HSE06+SOC run on InP/Al0.5Ga0.5As0.5625Sb0.4375 heterojunction, coherently strained to (001)-oriented InP finished: electron barrier from the first layer into the second = 0.588 eV, hole barrier from the first layer into the second = -0.604 eV, computed first layer's gap = 1.384 eV, computed second layer's gap = 1.368 eV
HSE06+SOC run on ZnSe0.9375S0.0625/GaSb0.25As0.75 heterojunction, coherently strained to (110)-oriented GaAs (remark: this method failed a lab check: barrier for electrons) finished: electron barrier from the first layer into the second = -0.008 eV
HSE06+SOC run on Ga0.375Al0.625Sb/InAs heterojunction, coherently strained to (001)-oriented InAs0.8125Sb0.1875 finished: electron barrier from the first layer into the second = -1.388 eV, hole barrier from the first layer into the second = 0.275 eV, computed first layer's gap = 1.281 eV, computed second layer's gap = 0.169 eV
HSE06+SOC run on InP/CdSe0.1875S0.8125 heterojunction, coherently strained to (110)-oriented InP (remark: this method failed a lab check: barrier for electrons) finished: electron barrier from the first layer into the second = -0.208 eV